Within transition-state theory on rev-vdW-DF2//r²SCAN+rVV10, the etch step (*Si)2(*SiH)GeH + HF(g) → (*Si)(*SiH)GeHF + *SiH (HF breaking the Ge-Si back bond) on Si0.5Ge0.5(100) (2×1) reconstruction with one H on each atom of the dimers (at a site where one Ge atom starts bonded to H at 1.54, Si at 2.40, Si at 2.41, Si at 2.44 Å, 1.22 nm² cell) (remark: r2SCAN+rVV10 missed its lab check on barriers; a lower path may exist; one random arrangement of the alloy) is found to have a log10 of the rate of passing over the activation barrier in s⁻¹ per available site, gas reactant at 1 Torr, 25 °C of -21.1, a log10 of the rate of passing over the activation barrier in s⁻¹ per available site, gas reactant at 1 Torr, 250 °C of -10.6, a log10 of the rate of passing over the activation barrier in s⁻¹ per available site, gas reactant at 1 Torr, 600 °C of -5.0, a log10 of the unimolecular rate constant in s⁻¹ at 25 °C, adsorbed state to transition state of -14.8 and a log10 of the unimolecular rate constant in s⁻¹ at 250 °C, adsorbed state to transition state of -3.3.
The etch step (*O)Si(CH3)3 + HI(g) → (*O)SiI(CH3)2 + CH4(g) (HI replacing CH3) on methyl-capped low-cristobalite SiO2(101) with 2.4 trimethylsiloxyl groups and 2.4 OH per nm² (1.63 nm² cell) was studied in transition-state theory on rev-vdW-DF2//r²SCAN+rVV10 (remark: r2SCAN+rVV10 missed its lab check on barriers), where its log10 of the rate of passing over the activation barrier in s⁻¹ per available site, gas reactant at 1 Torr, 25 °C equals -20.2, its log10 of the rate of passing over the activation barrier in s⁻¹ per available site, gas reactant at 1 Torr, 250 °C equals -10.8, its log10 of the rate of passing over the activation barrier in s⁻¹ per available site, gas reactant at 1 Torr, 600 °C equals -5.7 and its log10 of the unimolecular rate constant in s⁻¹ at 25 °C, adsorbed state to transition state equals -12.7.
Within transition-state theory on HSE06-D3(BJ)//r²SCAN+rVV10, the etch step (*Ge)2(*GeH)GeH + NH3(g) → (*Ge)(*GeH)GeH(NH2) + *GeH (NH3 breaking the Ge-Ge back bond) on (2×1) Ge(100) with one hydrogen atom chemisorbed on each atom of the surface dimers (1.28 nm² cell) (remark: r2SCAN+rVV10 missed its lab check on barriers) is found to have a log₁₀[r(1 Torr, 25 °C)/s⁻¹] for reaction from the gas phase (r per free site) of -21.9, a log₁₀[r(1 Torr, 250 °C)/s⁻¹] for reaction from the gas phase (r per free site) of -11.5, a log₁₀[r(1 Torr, 600 °C)/s⁻¹] for reaction from the gas phase (r per free site) of -5.8, a common logarithm of the rate coefficient in s⁻¹ for crossing the barrier from the adsorbed state at 25 °C of -17.1, a common logarithm of the rate coefficient in s⁻¹ for crossing the barrier from the adsorbed state at 250 °C of -5.1 and a common logarithm of the rate coefficient in s⁻¹ for crossing the barrier from the adsorbed state at 600 °C of 1.3.
The reaction N-TaCl4* + NH3 → N-TaCl3(NH2)* + HCl (co-reactant's ligand exchange; following N-H* + TaCl5 → N-TaCl4* + HCl; the grafted Ta is bonded to one N of the surface; one surface proton has also moved) on β-Si3N4(0001), surface coverage 6.0 NH2 nm⁻² and 6.0 NH nm⁻² (1.50 nm² cell) was studied in transition-state theory on r²SCAN+rVV10 (remark: this method missed its lab check on barriers; the products lie above the transition state; the saddle may be that of another motion), where its log10 of the gas-surface reaction rate in s⁻¹ per free site at a reactant gas pressure of 1 Torr and 200 °C equals -1.8, its log10 of the gas-surface reaction rate in s⁻¹ per free site at a reactant gas pressure of 1 Torr and 300 °C equals -1.2, its log10 of the gas-surface reaction rate in s⁻¹ per free site at a reactant gas pressure of 1 Torr and 400 °C equals -0.8, its log10 of the rate coefficient in s⁻¹ for crossing the barrier out of the adsorbed state at 100 °C equals -3.7, its log10 of the rate coefficient in s⁻¹ for crossing the barrier out of the adsorbed state at 200 °C equals -0.4 and its log10 of the rate coefficient in s⁻¹ for crossing the barrier out of the adsorbed state at 300 °C equals 1.7.
Within transition-state theory on RPBE//r²SCAN+rVV10, the ligand transfer F* + HCl → Cl* + HF, which hands Cl to a top Zn atom (originally bonded to 4 F and 1 O) on fluorinated ZnO(10-10) in the wurtzite structure, 11.9×10¹⁴ F/cm² (1.34 nm² cell) (remark: r2SCAN+rVV10 missed its lab check on barriers; the surface is metastable, as it has a lower form) is found to have a log10 of the rate of passing over the activation barrier in s⁻¹ per available site, gas reactant at 1 Torr, 150 °C of -2.7, a log10 of the rate of passing over the activation barrier in s⁻¹ per available site, gas reactant at 1 Torr, 250 °C of -1.7 and a log10 of the rate of passing over the activation barrier in s⁻¹ per available site, gas reactant at 1 Torr, 350 °C of -1.1.
Within transition-state theory on HSE06-D3(BJ)//r²SCAN+rVV10 with a ωB97M-V cluster correction, the reaction Si-H* + AlMe2Cl → Si-AlMeCl* + CH4 (ligand exchange on a hydrogen-ended surface) on (2×1) dimer reconstruction of silicon (100) bearing one chemisorbed hydrogen atom on each dimer atom (1.18 nm² cell) (remark: not checked against measurements) is found to have a log10 of the pseudo-first-order rate constant (s⁻¹) for reaction of a free site with the gas at 1 Torr and 100 °C of -11.4, a log10 of the pseudo-first-order rate constant (s⁻¹) for reaction of a free site with the gas at 1 Torr and 200 °C of -8.9, a log10 of the pseudo-first-order rate constant (s⁻¹) for reaction of a free site with the gas at 1 Torr and 300 °C of -7.3, a log10 of the pseudo-first-order rate constant (s⁻¹) for reaction of a free site with the gas at 1 Torr and 400 °C of -6.1, a common logarithm of the rate coefficient in s⁻¹ for reaction from the adsorbed state at T = 100 °C of -7.7 and a common logarithm of the rate coefficient in s⁻¹ for reaction from the adsorbed state at T = 200 °C of -3.6.
The reaction Si2H6(g) → Si2H5* + H* (dissociative adsorption) at the two atoms of one dimer (bare Si and bare Si) on clean silicon (001) 2×1 surface with one gallium atom just beneath the site (2.36 nm² cell) was studied in transition-state theory on rev-vdW-DF2//r²SCAN+rVV10 (remark: r2SCAN+rVV10 missed its lab check on barriers), where its log10 of the gas-surface reaction rate in s⁻¹ per free site at a reactant gas pressure of 1 Torr and 400 °C equals 3.3, its log10 of the gas-surface reaction rate in s⁻¹ per free site at a reactant gas pressure of 1 Torr and 600 °C equals 2.8, its log10 of the gas-surface reaction rate in s⁻¹ per free site at a reactant gas pressure of 1 Torr and 800 °C equals 2.6, its log10 of the gas-surface reaction rate in s⁻¹ per free site at a reactant gas pressure of 1 Torr and 1000 °C equals 2.4, its log10 of the rate coefficient in s⁻¹ for crossing the barrier out of the adsorbed state at 400 °C equals 10.9 and its log10 of the rate coefficient in s⁻¹ for crossing the barrier out of the adsorbed state at 600 °C equals 11.1.
Within transition-state theory on ωB97M-V//r²SCAN+rVV10, the reaction H(g) + Cl* → HCl(g) (abstraction by a radical) at a surface C atom at a step's edge on bilayer-stepped 4H-SiC(0001), otherwise H-saturated (a neighbouring C bears H, 2.62 nm² cell) (remark: r2SCAN+rVV10 missed its lab check on barriers) is found to have a log10 of the gas-surface reaction rate in s⁻¹ per free site at a reactant gas pressure of 1 Torr and 1100 °C of 5.1, a log10 of the gas-surface reaction rate in s⁻¹ per free site at a reactant gas pressure of 1 Torr and 1350 °C of 5.3 and a log10 of the gas-surface reaction rate in s⁻¹ per free site at a reactant gas pressure of 1 Torr and 1600 °C of 5.4.
The reaction Ga(CH3)3(g) + H* → Ga(CH3)2* + CH4(g) (exchange with a surface group; the molecule's C atom bonds to the surface group's H atom, and the rest of the molecule stays on the surface) at a surface N atom on H-covered (000-1) surface of GaN (H on three top atoms in four, 1.05 nm² cell) was studied in transition-state theory on HSE06-D3(BJ)//r²SCAN+rVV10 (remark: not checked against measurements), where its log10 of the gas-surface reaction rate in s⁻¹ per free site at a reactant gas pressure of 1 Torr and 700 °C equals 2.0, its log10 of the gas-surface reaction rate in s⁻¹ per free site at a reactant gas pressure of 1 Torr and 900 °C equals 1.7, its log10 of the gas-surface reaction rate in s⁻¹ per free site at a reactant gas pressure of 1 Torr and 1100 °C equals 1.6, its log10 of the rate coefficient in s⁻¹ for crossing the barrier out of the adsorbed state at 700 °C equals 6.5, its log10 of the rate coefficient in s⁻¹ for crossing the barrier out of the adsorbed state at 900 °C equals 7.8 and its log10 of the rate coefficient in s⁻¹ for crossing the barrier out of the adsorbed state at 1100 °C equals 8.7.
The etch step *In + *PH2 + HF(g) → *In-F + PH3(g) (HF turning PH2 into PH3; once the site has reacted with 1 HF) on InP(100)-(2×2), ending in P dimers with one H each (1.39 nm² cell) was studied in transition-state theory on rev-vdW-DF2//r²SCAN+rVV10 (remark: not checked against measurements; a spin crossing wasn't calculated; the products lie above the transition state), where its log10 of the rate of passing over the activation barrier in s⁻¹ per available site, gas reactant at 1 Torr, 25 °C equals 2.0, its log10 of the rate of passing over the activation barrier in s⁻¹ per available site, gas reactant at 1 Torr, 250 °C equals 2.2, its log10 of the rate of passing over the activation barrier in s⁻¹ per available site, gas reactant at 1 Torr, 600 °C equals 2.3, its log10 of the unimolecular rate constant in s⁻¹ at 25 °C, adsorbed state to transition state equals 3.6, its log10 of the unimolecular rate constant in s⁻¹ at 250 °C, adsorbed state to transition state equals 7.1 and its log10 of the unimolecular rate constant in s⁻¹ at 600 °C, adsorbed state to transition state equals 9.0.
The reaction SiH2Cl2(g) → SiHCl2* + H* (dissociative adsorption; SiHCl2 goes to the As atom and H to the Si atom) at the two atoms of one dimer (bare Si and bare As) on adsorbate-free Si(001)-(2×1) (2.36 nm² cell) was studied in transition-state theory on RPBE//r²SCAN+rVV10 (remark: r2SCAN+rVV10 missed its lab check on barriers), where its log10 of the gas-surface reaction rate in s⁻¹ per free site at a reactant gas pressure of 1 Torr and 400 °C equals -5.1, its log10 of the gas-surface reaction rate in s⁻¹ per free site at a reactant gas pressure of 1 Torr and 600 °C equals -3.5, its log10 of the gas-surface reaction rate in s⁻¹ per free site at a reactant gas pressure of 1 Torr and 800 °C equals -2.5 and its log10 of the gas-surface reaction rate in s⁻¹ per free site at a reactant gas pressure of 1 Torr and 1000 °C equals -1.8.
The reaction Zn(CH3)2(g) + H* → ZnCH3* + CH4(g) (exchange with a surface group; the molecule's C atom bonds to the surface group's H atom, and the rest of the molecule stays on the surface) at a surface P atom on GaP(001)-2×2:H (one H on each dimer, 1.18 nm² cell) was studied in transition-state theory on HSE06-D3(BJ)//r²SCAN+rVV10 (remark: not checked against measurements), where its log10 of the gas-surface reaction rate in s⁻¹ per free site at a reactant gas pressure of 1 Torr and 400 °C equals -1.1, its log10 of the gas-surface reaction rate in s⁻¹ per free site at a reactant gas pressure of 1 Torr and 550 °C equals -0.5, its log10 of the gas-surface reaction rate in s⁻¹ per free site at a reactant gas pressure of 1 Torr and 700 °C equals -0.1, its log10 of the rate coefficient in s⁻¹ for crossing the barrier out of the adsorbed state at 400 °C equals 5.5, its log10 of the rate coefficient in s⁻¹ for crossing the barrier out of the adsorbed state at 550 °C equals 6.8 and its log10 of the rate coefficient in s⁻¹ for crossing the barrier out of the adsorbed state at 700 °C equals 7.6.
Within transition-state theory on ωB97M-V//r²SCAN+rVV10, the ligand transfer F* + SiHCl(CH3)2 → Cl* + SiHF(CH3)2, which hands Cl to a top Zn atom (originally bonded to 5 F) on (110)-oriented ZnF2 surface (1.65 nm² cell) (remark: r2SCAN+rVV10 missed its lab check on barriers) is found to have a log10 of the rate of passing over the activation barrier in s⁻¹ per available site, gas reactant at 1 Torr, 150 °C of 2.0, a log10 of the rate of passing over the activation barrier in s⁻¹ per available site, gas reactant at 1 Torr, 250 °C of 1.7, a log10 of the rate of passing over the activation barrier in s⁻¹ per available site, gas reactant at 1 Torr, 350 °C of 1.5, a log10 of the unimolecular rate constant in s⁻¹ at 150 °C, adsorbed state to transition state of 2.6, a log10 of the unimolecular rate constant in s⁻¹ at 250 °C, adsorbed state to transition state of 4.5 and a log10 of the unimolecular rate constant in s⁻¹ at 350 °C, adsorbed state to transition state of 5.8.
The reaction (O)2GaMe* + H2O → (O)2Ga(OH)* + CH4 (co-reactant's ligand exchange; following O-H* + GaMe3 → O-GaMe2* + CH4 and then O-H* + O-GaMe2* → (O)2GaMe* + CH4; the grafted Ga is bonded to two O and two OH of the surface) on hydroxylated β-Ga2O3(010) surface (5.8 terminal OH nm⁻², 5.8 bridging OH nm⁻²) (1.37 nm² cell) was studied in transition-state theory on rev-vdW-DF2//r²SCAN+rVV10 (remark: r2SCAN+rVV10 missed its lab check on barriers; a higher saddle may lie on the way; a lower path may exist; the barrier may be largely the molecule's release from another site), where its log10 of the gas-surface reaction rate in s⁻¹ per free site at a reactant gas pressure of 1 Torr and 200 °C equals -3.7, its log10 of the gas-surface reaction rate in s⁻¹ per free site at a reactant gas pressure of 1 Torr and 300 °C equals -2.9, its log10 of the gas-surface reaction rate in s⁻¹ per free site at a reactant gas pressure of 1 Torr and 400 °C equals -2.3, its log10 of the rate coefficient in s⁻¹ for crossing the barrier out of the adsorbed state at 100 °C equals -5.8, its log10 of the rate coefficient in s⁻¹ for crossing the barrier out of the adsorbed state at 200 °C equals -1.9 and its log10 of the rate coefficient in s⁻¹ for crossing the barrier out of the adsorbed state at 300 °C equals 0.6.
The reaction S-H* + HfCl4 → S-HfCl3* + HCl (first ligand exchange) on zinc-blende ZnS(110), with one H2S for each top Zn, a third of them split into SH and H (1.22 nm² cell) was studied in transition-state theory on rev-vdW-DF2//r²SCAN+rVV10 (remark: r2SCAN+rVV10 missed its lab check on barriers; the products lie above the transition state), where its log10 of the gas-surface reaction rate in s⁻¹ per free site at a reactant gas pressure of 1 Torr and 100 °C equals 2.6, its log10 of the gas-surface reaction rate in s⁻¹ per free site at a reactant gas pressure of 1 Torr and 200 °C equals 2.2, its log10 of the gas-surface reaction rate in s⁻¹ per free site at a reactant gas pressure of 1 Torr and 300 °C equals 2.0, its log10 of the gas-surface reaction rate in s⁻¹ per free site at a reactant gas pressure of 1 Torr and 400 °C equals 1.9, its log10 of the rate coefficient in s⁻¹ for crossing the barrier out of the adsorbed state at 100 °C equals 3.7 and its log10 of the rate coefficient in s⁻¹ for crossing the barrier out of the adsorbed state at 200 °C equals 5.6.
Within transition-state theory on RPBE//r²SCAN+rVV10, the reaction N-H* + SiH2Cl2 → N-SiH2Cl* + HCl (first ligand exchange) on AlN(10-10) fully covered by NH2 on the top Al sites and H on the top N sites, one per site (0.93 nm² cell) (remark: r2SCAN+rVV10 missed its lab check on barriers; a barrierless path may exist; a higher saddle may lie on the way; the saddle may be that of another motion) is found to have a log10 of the gas-surface reaction rate in s⁻¹ per free site at a reactant gas pressure of 1 Torr and 100 °C of -15.5, a log10 of the gas-surface reaction rate in s⁻¹ per free site at a reactant gas pressure of 1 Torr and 200 °C of -12.1, a log10 of the gas-surface reaction rate in s⁻¹ per free site at a reactant gas pressure of 1 Torr and 300 °C of -9.8 and a log10 of the gas-surface reaction rate in s⁻¹ per free site at a reactant gas pressure of 1 Torr and 400 °C of -8.2.
Within transition-state theory on RPBE//r²SCAN+rVV10, the reaction O-Hf(C5H5)(NMe2)2* + H2O → O-Hf(C5H5)(NMe2)(OH)* + HNMe2 (co-reactant's ligand exchange; following O-H* + HfCp(NMe2)3 → O-Hf(C5H5)(NMe2)2* + HNMe2; the grafted Hf is bonded to two O of the surface) on hydroxylated monoclinic HfO2(-111) with 2.3 terminal and 2.3 bridging OH/nm² (1.31 nm² cell) (remark: r2SCAN+rVV10 missed its lab check on barriers; a higher saddle may lie on the way; the barrier may be largely the molecule's release from another site) is found to have a log10 of the gas-surface reaction rate in s⁻¹ per free site at a reactant gas pressure of 1 Torr and 300 °C of -10.5, a log10 of the gas-surface reaction rate in s⁻¹ per free site at a reactant gas pressure of 1 Torr and 400 °C of -8.7, a log10 of the rate coefficient in s⁻¹ for crossing the barrier out of the adsorbed state at 100 °C of -12.6, a log10 of the rate coefficient in s⁻¹ for crossing the barrier out of the adsorbed state at 200 °C of -7.3, a log10 of the rate coefficient in s⁻¹ for crossing the barrier out of the adsorbed state at 300 °C of -3.8 and a log10 of the rate coefficient in s⁻¹ for crossing the barrier out of the adsorbed state at 400 °C of -1.4.